DFT results

Crystal, Symmetry, System, Functional, Remark, Result
amorphous Ga-Zn-O with Ga:Zn = 1:1, -, "Ga atom (bonded to 4 O; 3.80 Å from the defect) at an O vacancy with one H 3.9 Å away (charge -1; as H on metal; the missing O was bonded to 3 Ga; the metals nearest to the vacant site are Ga at 1.3 Å, Ga at 1.5 Å, Zn at 1.8 Å, Zn at 3.2 Å and Zn at 3.3 Å)", r²SCAN, such values missed their lab check; a learned potential made the glass; metals trap two of the electrons, ⁷¹Ga quadrupolar coupling constant C_Q 18.4 MHz; electric-field-gradient (EFG) asymmetry η 0.45
ordered In₀.₅Ga₀.₅As, -, "recoiling As atom, CuAu-ordered zinc blende lattice, site with 2 Ga and 2 In neighbours, 144-atom simulation cell at 0 K, 10.9 eV recoil launched along [-1 0.89 0.53], 12° from the nearest bond direction, its line passing 0.5 Å from the Ga atom 2.4 Å in front, single trajectory", r2SCAN molecular dynamics, -, E_kin of the PKA at 7.3 fs 9.90 eV; E_kin of the PKA at 9.52 fs 9.05 eV; E_kin of the PKA at 11.85 fs 7.83 eV; E_kin of the PKA at 20.59 fs 2.26 eV; E_kin of the PKA at 27.65 fs 0.88 eV; E_kin of the PKA at 40.87 fs 1.05 eV
rutile TiO₂, -, "Zn dopant on a Ti site, charge state -1, total spin 1/2, point group approx. Cs", HSE06, this charge is never the stable one, total oxygen spin population 1.05 electrons; total titanium spin population -0.06 electrons; total zinc spin population 0.00 electrons
uncovered (111) face of platinum, -, "band of the symmetric Pt-O stretch of O bonded to three Pt (mixed with the Pt-O stretch of O bonded to Pt and Ru; one mode per cell) at the reacting site after the step RuO4 → RuO3* + O*, cell covering 1.1 square nanometres", r2SCAN+rVV10, such values missed their lab check in r2SCAN+rVV10; the product may have lower forms, harmonic frequency 452 cm-1
amorphous In-Ga-Zn-O (In:Ga:Zn = 1:3:2), -, "O atom (bonded to 2 Ga and 1 Zn; 3.76 Å from the defect) at interstitial H (charge -1; as a hydroxyl; nearest metals Ga at 2.4 Å, Ga at 2.7 Å, Ga at 2.7 Å, Zn at 2.7 Å and Zn at 2.7 Å)", r²SCAN, "not checked against measurements; a learned potential made the glass; metals trap two of the electrons, and in HSE06 such forms are almost never as stable as charge +1; includes a lasting rearrangement of the glass; without the cell's charged background, about 0.2 eV higher per unit of positive charge; with the core hole its sign may differ", "initial-state O 1s core-level shift (CLS) from the mean O binding energy in the defect-free film 0.08 eV; initial-state contribution to the O 1s binding energy shift, referenced to the same atom with no defect present -0.05 eV"
H interstitial near the Si(001) interface with Al₂O₃, -, "0.0 Å into the amorphous Al2O3 from interface 2, the lower (001) face of Si against Al2O3, bonded to 1 Si at charge +1, bonded to 1 Si at charge -1", TASK, one site in one model; shallow levels aren't counted, single stable charge state over the full range of EF in the Si gap -1 e
SiGe cluster model SiH₃-GeH₃ at the first transition state of its NH₃-facilitated Si–Ge hydrolysis in water, -, "3 further explicit waters, etchant at 1 mol/L, direct path with no adduct; at this point: Si-O forms, Si-Ge breaks and H transfer", B3LYP-D4/C-PCM, -, interatomic distance r(Si-Ge) for the bond to the departing group 2.551 angstrom; unsigned wavenumber of the imaginary mode 796 cm-1; forming Si–O bond distance 1.929 angstrom; angle between the incoming and leaving groups at the reaction center 177 °
hydroxylated (0001) slab of wurtzite ZnO (bridging OH: 5.6 nm⁻²), -, "Cl atom (bonded to 2 F, and to O of the surface) of intact adsorbed ClF3, 0.92 nm⁻² coverage", r2SCAN on r2SCAN+rVV10 geometries, "the slab has an unscreened polarization field; partly dissociated, with a bond stretched by over 18%; at best metastable, as a reacted form is lower; a bond of the surface opens", Bader effective charge of chlorine in the ground state 1.11 e
wurtzite AlN with Be on 8.33% of the cation sites and Zr on 8.33% of the cation sites, -, "stress-free, one quasi-random Al40Be4Zr4N48 cell, lowest unconstrained path found for polarization reversal in 48 formula units", r²SCAN, not checked against measurements, ferroelectric switching energy barrier 72.2 meV per formula unit
Mo, "Im3̄m, #229", "ordered alloy with V on 1 of 16 Mo sites, neutral Mo₁₅V supercell, space group Pm-3m, uniaxial tension along [100], transverse stresses relaxed", r²SCAN, not checked against measurements; earlier instabilities weren't tested; too small to tell from the k-mesh's error, change in ideal tensile strength relative to the pure host -1.8 %
"α-Al₂O₃ (0001) (hydroxylated, bridging OH: 15.3 nm⁻²)", -, "C atom (in C4H10AlO4; bonded to 3 H and Al) of the adsorbed product of the step O-AlMe(OiPr)* + O3 → O-AlMe(OCMe2-OOOH)* (earlier: AlMe2(OiPr) monomer binds at O-H and loses Me as CH4), 0.73 nm⁻² coverage", HSE06 ΔSCF on r2SCAN+rVV10 geometries, "its lab check passed, but had no case like this; the product may have lower forms", "C 1s BE (vs. E_vac of the adsorbate-free surface, one-point calibration to experiment) 287.35 eV"
α-cristobalite SiO₂(101) slab bearing 4.9 single silanols (≡Si-OH) per square nanometer of surface, -, "band of the bend of CH bonded to two C and Ru (the 2nd highest in wavenumber of 6 such; one mode per cell) at the reacting site before the step O-Ru(C5H5)(CO)2* + H2O → O-Ru(OH)(CO)2* + CpH (earlier: RuCpEt(CO)2 binds at O-H and loses Et as C2H6), cell covering 1.6 square nanometres", r2SCAN+rVV10, not checked against measurements, IR intensity per cell with the field normal to the surface 0.0 km/mol
InGaZnO4, P2/m, "Li on Zn's site next to Sn on Ga's site, with its cations ordered, net spin 1 μB at charge +1 and 0 μB at charge 0", HSE06, -, transition level ε(0/+) measured from the VBM 0.22 eV; transition level ε(0/+) measured down from the CBM 2.80 eV
Mo₃Si, "Pm3̄n, #223", "interstitial S atom, H₂S/H₂ atmosphere at 1 bar per gas, in the absence of compound formation", r2SCAN+rVV10 on rescaled r2SCAN geometries, not checked against measurements, common logarithm of the equilibrium S-to-host atom ratio in solid solution at 100 °C -79.6; common logarithm of the equilibrium S-to-host atom ratio in solid solution at 400 °C -45.0; common logarithm of the equilibrium S-to-host atom ratio in solid solution at 800 °C -28.8
gaseous CoOCl2, -, -, ωB97M-V//ωB97X-D3(BJ), -, multiplicity of the electronic ground state 4
elementary step cyclo[CH(SiCl₂)CHCHCHCH]* → cyclo[CH(SiCl)CHCHCHCH]* + Cl* on C54-type TiSi₂(131) with mixed Si/Ti termination (lattice setting a < b < c), -, -, RPBE//rev-vdW-DF2, "the saddle has no imaginary mode on a rigid slab; the barrier may be too low, as DFT didn't follow the whole path", transition-state energy relative to the adsorbed reactant 0.11 eV